Computed values

the fcc Al(111) / Al-terminated θ-CuAl2(110) junction (bottom-up layer order, 3:1 surface-cell ratio, up to 1% applied strain, close-packed rows parallel) was studied in PBEsol (remark: the same calculation in r2SCAN missed its lab check; an idealized interface), where its work of adhesion between bottom Al and top CuAl₂ equals 1.96 J m-2.
Within r²SCAN, the rock-salt TiN(001) / bcc W(110) junction (layers listed bottom to top, 12:15 commensurate supercell, up to 1.7% strain, close-packed directions misaligned by 8° between successive crystals) (remark: this method missed its lab check; an idealized interface) is found to have a work of adhesion of W on TiN of 2.36 J m-2.
Within PBEsol, the hcp Ru(0001) / 4 atomic planes of bcc Mo(110) / hcp Ru(0001) junction (bottom-to-top order, 15:14:15 commensurate interface supercell (surface cells per layer), max. strain 1.8%, layer-to-layer twist of close-packed rows 11°, then 11°) (remark: the same calculation in r2SCAN missed its lab check; an idealized interface) is found to have a Dupré work of adhesion of the Mo/upper Ru interface of 5.25 J m-2.
the fcc Ir(111) / Rh2Si-terminated MnP-type RhSi(101) junction (bottom-up layer order, 12:3 surface-cell ratio, up to 1.8% applied strain, close-packed rows parallel) was studied in RPBE (remark: the same calculation in r2SCAN missed its lab check; an idealized interface), where its work of adhesion between bottom Ir and top RhSi equals 2.94 J m-2.
Within PBEsol, the C11b MoSi2(110) / 11 atomic planes of Ta-terminated rock-salt TaN(111) / C11b MoSi2(110) junction (listed from the bottom up, matched at 3:7:3 surface cells, strained by up to 3.3%, each crystal's close-packed rows turned from the last one's by 19° then 19°) (remark: the same calculation in r2SCAN missed its lab check; an idealized interface; a lower structure may exist) is found to have a work of adhesion between TaN and upper MoSi₂ of 4.93 J m-2.
Within PBEsol, the bcc W(110) / 1 atomic plane of hcp Ti(0001) / bcc W(110) junction (bottom-to-top order, commensurate at 15:14:15 surface unit cells, ≤1.3% strain, close-packed directions aligned) (remark: the same calculation in r2SCAN missed its lab check; an idealized interface; a layer is distorted or partly rebuilt) is found to have a Dupré work of adhesion of the Ti/upper W interface of 5.65 J m-2.
the CsCl-type IrAl(110) / 4 atomic planes of hcp Ru(0001) / CsCl-type IrAl(110) junction (listed from the bottom up, matched at 5:10:5 surface cells, strained by up to 3.2%, close-packed rows parallel) was studied in PBEsol (remark: the same calculation in r2SCAN missed its lab check; an idealized interface), where its W_adh between Ru and the upper IrAl slab equals 4.40 J m-2.
Within RPBE, the bcc Ta(110) / bcc Mo(110) junction (listed from the bottom up, strained by up to 2.4%, close-packed rows parallel) (remark: the same calculation in r2SCAN missed its lab check; an idealized interface) is found to have a W_ad (Mo on Ta) of 5.28 J m-2.
Within rev-vdW-DF2, the CsCl-type NiAl(110) / one sheet of graphene / CsCl-type NiAl(110) junction (listed from the bottom up, matched at 8:18:8 surface cells, strained by up to 1.4%, close-packed rows parallel, taking the sheet's zigzag rows) (remark: the same calculation in r2SCAN missed its lab check; an idealized interface; a lower structure may exist) is found to have a work of adhesion (between the graphene and the upper NiAl) of 0.35 J/m².
the bcc-Ta(110)/fcc-Ir(111) heterostructure (layers listed bottom to top, 5:6 commensurate supercell, up to 0.6% strain, close-packed directions misaligned by 19° between successive crystals) was studied in RPBE (remark: the same calculation in r2SCAN missed its lab check; an idealized interface), where its W_ad (Ir on Ta) equals 4.86 J m-2.
Within r²SCAN, the Ti-terminated rock-salt TiN(111) / MnP-type NiSi(010) junction (layers listed bottom to top, 15:4 commensurate supercell, up to 3% strain, close-packed directions misaligned by 6° between successive crystals) (remark: this method missed its lab check; an idealized interface) is found to have a NiSi-on-TiN work of adhesion of 4.16 J m-2.
Within r²SCAN, the CsCl-type RuAl(110) / C11b MoSi2(110) junction (layers listed bottom to top, 11:8 commensurate supercell, up to 2.1% strain, close-packed directions misaligned by 13° between successive crystals) (remark: this method missed its lab check; an idealized interface; it has moments that may be an artifact) is found to have a MoSi₂-on-RuAl work of adhesion of 3.69 J m-2.
Within RPBE, the D022 Al3Ti(112) / 4 atomic planes of hcp Ru(0001) / D022 Al3Ti(112) junction (stack listed bottom to top, 3:13:3 surface unit cells, maximum strain 2.6%, twist between close-packed rows of successive crystals 19° then 19°, leads twinned) (remark: the same calculation in r2SCAN missed its lab check; an idealized interface) is found to have a W_adh between Ru and the upper Al₃Ti slab of 3.48 J m-2.
the C11b WSi2(110) / 4 atomic planes of bcc Ta(110) / C11b WSi2(110) junction (bottom-to-top order, 3:7:3 commensurate interface supercell (surface cells per layer), max. strain 1.9%, layer-to-layer twist of close-packed rows 6°, then 6°) was studied in PBEsol (remark: the same calculation in r2SCAN missed its lab check; an idealized interface), where its W_adh between Ta and the upper WSi₂ slab equals 4.77 J m-2.
the fcc Rh(111) / 7 atomic planes of Ta-terminated WC-type TaN(0001) / fcc Rh(111) junction (listed from the bottom up, matched at 16:13:16 surface cells, strained by up to 1%, each crystal's close-packed rows turned from the last one's by 14° then 14°, the two leads twinned) was studied in r²SCAN (remark: this method missed its lab check; an idealized interface; it has moments that may be an artifact), where its W_ad between the TaN and the upper Rh equals 5.75 J m-2.
the Al-terminated θ-CuAl2(110) / 7 atomic planes of N-terminated rock-salt TaN(111) / Al-terminated θ-CuAl2(110) junction (bottom-to-top order, 3:7:3 commensurate interface supercell (surface cells per layer), max. strain 2.1%, layer-to-layer twist of close-packed rows 17°, then 17°) was studied in RPBE (remark: the same calculation in r2SCAN missed its lab check; an idealized interface), where its work of adhesion between TaN and upper CuAl₂ equals 0.43 J m-2.
the bcc W(110) / one sheet of h-BN / bcc W(110) junction (stack given bottom to top, 7:9:7 coincidence cells, strain up to 1.6%, sequential in-plane rotations 6° then 6° of the close-packed rows relative to the layer below, sheet referenced to its zigzag rows) was studied in vdW-DF-cx (remark: the same calculation in r2SCAN missed its lab check; an idealized interface; a layer is distorted or partly rebuilt), where its work of adhesion (between the h-BN and the upper W) equals 1.45 J/m².
the hcp Ru(0001) / B20 CoSi(001) junction (layers listed bottom to top, 15:5 commensurate supercell, up to 1.2% strain, close-packed directions misaligned by 3° between successive crystals) was studied in RPBE (remark: the same calculation in r2SCAN missed its lab check; an idealized interface), where its work of adhesion between bottom Ru and top CoSi equals 3.06 J m-2.
the bcc-Mo(110)/fcc-Rh(111) heterostructure (layers listed bottom to top, 5:6 commensurate supercell, up to 2.2% strain, close-packed directions misaligned by 19° between successive crystals) was studied in RPBE (remark: the same calculation in r2SCAN missed its lab check; an idealized interface), where its W_ad (Rh on Mo) equals 4.05 J m-2.
the coincidence interface of Si-terminated CoSi2(111) with Al-terminated α-Al2O3(0001) (7:4 coincidence cell, rotation angle 19.1°, Al₂O₃ strained by 4.5% and 4.5%) was studied in PBEsol (remark: the same calculation in r2SCAN missed its lab check; an idealized interface; the partner is strained, as a thick film wouldn't be), where its interfacial adhesion energy equals 0.73 J m-2.
Within PBEsol, the bcc W(110) / FeB-type TiSi(010) junction (layers listed bottom to top, 9:2 commensurate supercell, up to 2.5% strain, close-packed directions misaligned by 4° between successive crystals) (remark: the same calculation in r2SCAN missed its lab check; an idealized interface) is found to have a work of adhesion between bottom W and top TiSi of 4.32 J m-2.
the coincidence interface of Al(111) with N-terminated TiN(111) (13:12 coincidence cell, rotation angle 16.1°, TiN strained by -1.7% and -1.7%) was studied in r2SCAN+rVV10 (remark: the same calculation in r2SCAN missed its lab check; an idealized interface; the clean interface may be only metastable), where its interfacial adhesion energy equals 4.43 J m-2 and its W_sep (each side retains its interfacial atoms) equals 4.82 J m-2.
Within RPBE, the CsCl-type RuAl(110) / L12 Al3Sc(111) junction (listed from the bottom up, matched at 12:5 surface cells, strained by up to 1.6%, each crystal's close-packed rows turned from the last one's by 19°) (remark: the same calculation in r2SCAN missed its lab check; an idealized interface) is found to have an Al₃Sc-on-RuAl work of adhesion of 2.80 J m-2.
the coincidence interface of Rh(111) with Ti(0001) (CSL-type match of 16:13 surface cells, in-plane rotation 13.9°, Ti strain 1.6% and 1.6%) was studied in PBEsol (remark: the same calculation in r2SCAN missed its lab check; an idealized interface; its electronic or magnetic state is unsure), where its interfacial adhesion energy equals 5.70 J m-2.